Calculated properties

* Ag<sub>7</sub>Cu (space group #2), neutral Ag vacancy (V<sub>Ag</sub>) (site 4 of 4), 24-atom supercell: DFT-HSE06 (remark: doubtful: the k-mesh, or the interpolation on it, may be too coarse) density of states N(E) averaged over approximately E<sub>F</sub> ± 0.4 eV 0.214 states/eV per atom
* CaNi<sub>2</sub>O<sub>5</sub>(1 0 0) (space group #59), slab thickness = 7.2 Å: DFT-PBEsol magnetic moment 0.25 μ_B/atom
* MoPtNi2 (space group I-4m2), (100) surface, 7.3 Å film: DFT-r2SCAN electron work function 5.03 eV
* Ga7BAs4Sb4 (space group Amm2), In substituting for Ga (site 3 of 5), 1 in 14: DFT-PBEsol calculated gap between the highest occupied and lowest unoccupied levels 0.000 eV
* TaWN2 (space group Cmc21): DFT-PBEsol density of states N(E) averaged over approximately E<sub>F</sub> ± 0.2 eV 0.417 states/eV per atom
* WMo3SSe7 (space group P3m1), neutral Se interstitial, 36-atom cell: r²SCAN+rVV10 calculated maximum gap around the Fermi energy 0.365 eV, calculated gap between the highest occupied and lowest unoccupied levels 0.365 eV
* Cd<sub>3</sub>ZnS<sub>2</sub>Se<sub>2</sub> (space group #35), Sb-on-Se substitution (Sb<sub>Se</sub>), site fraction 1/8: DFT-HSE06 energy of substitution 2.63 eV
* tantalum heminitride (space group #162), Ru-on-Ta substitution (Ru<sub>Ta</sub>), site fraction 1/18: TM density of states N(E) averaged over approximately E<sub>F</sub> ± 0.4 eV 0.422 states/eV per atom
* YPdAl<sub>5</sub> (space group #123), neutral N interstitial (N<sub>i</sub>), 28-atom supercell: optB86b-vdW density of states N(E) averaged over approximately E<sub>F</sub> ± 0.4 eV 0.297 states/eV per atom
* MnRuCoSn (space group #216): MACE-MPA-0 (machine-learned potential) atomic volume 14.5 A^3/atom
* Ta<sub>2</sub>MoGa (space group #123), Al-on-Ga substitution (Al<sub>Ga</sub>), site fraction 1/8: DFT-HSE06 energy of substitution 0.03 eV
* Cd4S3Se (space group C2/m), (010) surface, 7.7 Å film: DFT-PBEsol E<sub>surf</sub> 0.62 J/m^2
* vacancy-ordered double perovskite Rb2ZrCl6 (space group Fm-3m), (111) surface, 17.5 Å film: DFT-HSE06 calculated E<sub>g</sub> (direct) 5.059 eV
* Hf<sub>4</sub>MoGe<sub>3</sub> (space group #140): DFT-r2SCAN density of states N(E) averaged over approximately E<sub>F</sub> ± 0.4 eV 0.481 states/eV per atom
* tetragonal YNbO4 (space group I41/a), Te substituting for Nb, 1 in 10: MS0 total spin magnetic moment of the cell 1 Bohr magnetons, maximum spin magnetic moment on a single atom 0.156 Bohr magnetons
* CsI2 (space group C2/m): PET-OMAD-S (machine-learned potential) atomic volume 54.1 A^3/atom